When Ga on the Sn site (next to 11 Ag and 1 Sn) in Ag₈Sn₃ [C2/m] (1 in every 9 substituted) is calculated with DFT-r2SCAN, the lattice parameter a is 9.428 angstrom, the length of lattice vector b is 4.210 angstrom, the lattice constant c is 10.81 angstrom, the mean dopant–neighbour distance over the 12 closest atoms is 2.948 angstrom and the relative change in volume per atom is -1.275 %.
We ran DFT-PBEsol on Fe2Ir4Pt3 [C2/m] (remark: not the ground state) and found that its lattice parameter a is 8.450 angstrom, its length of lattice vector b is 3.840 angstrom, its lattice constant c is 8.068 angstrom, its volumetric mass density is 19.54 g cm⁻³, its average distance from each atom to its closest neighbor is 2.643 angstrom and its conventional unit cell angle β is 107.9 degrees.